We ran GGA-PBEsol on Sc6InB2Sb [P4/mmm] and found that its mean atomic volume is 20 Å³ per atom.
When ordered GaTe0.25Se0.5S0.25 [P3m1] is calculated with PBE+D3(BJ), the mean atomic volume is 25 Å³ per atom.
We ran GGA-PBE on InScF6 [P-3m1] and found that its mean atomic volume is 13 Å³ per atom.
We ran DFT-LDA on ScBiFe2O6 [R3] and found that its mean atomic volume is 11 Å³ per atom.
We ran RPBE on the Rh-Co-Al compound RhCoAl2 [P4/mmm] (under uniaxial strain of +1.5% in the [100] direction) and found that its mean atomic volume is 13 Å³ per atom.
We ran GGA-PBEsol on CoNi3Ge2Si2 [Pm] (+1.5% isotropic strain within the (001) plane) and found that its mean atomic volume is 13 Å³ per atom.
We ran GGA-PBE on the Ru-Co compound RuCo5 [P-3m1] (-1.2% isotropic strain within the (0001) plane) and found that its mean atomic volume is 11 Å³ per atom.
When scacchite (MnCl2) is calculated with DFT-LDA (remark: not the ground state), the mean atomic volume is 21 Å³ per atom.
We ran PET-OMat-S (machine-learned potential) on ordered Hf0.75Ti0.25N [C2/m] and found that its mean atomic volume is 11 Å³ per atom.
When the Ti-Co-Pt-Al compound TiCoPt2Al2 [Amm2] is calculated with EAM (force field) (remark: doubtful: it relaxed to a cell whose proportions differ from the given one's by over 8%), the mean atomic volume is 15 Å³ per atom.
We ran DFT-LDA on CoSnH3 (cobalt tin hydride) [Cmcm] (under uniaxial strain of -1.5% in the [001] direction) and found that its mean atomic volume is 9 Å³ per atom.
When Li2MnCoAs2 [P-4m2] (+0.8% uniaxial strain along [100]) is calculated with MACE-MPA-0 (machine-learned potential), the mean atomic volume is 15 Å³ per atom.
We ran GGA-PBE on the La-Au-Ag-Pb compound La2Au4AgPb [R-3m] (-1% isotropic strain within the (10-10) plane) and found that its mean atomic volume is 24 Å³ per atom.
We ran MACE-MPA-0 (machine-learned potential) on ZrNiSi2 (zirconium nickel silicide) [Pmn2_1] (-0.5% isotropic strain within the (010) plane) and found that its mean atomic volume is 14 Å³ per atom.
We ran SevenNet-0 (machine-learned potential) on Sn2Si4C5Ge [P3m1] and found that its mean atomic volume is 14 Å³ per atom.
When GaBN2 [P-6m2] is calculated with vdW-DF-cx, the mean atomic volume is 12 Å³ per atom.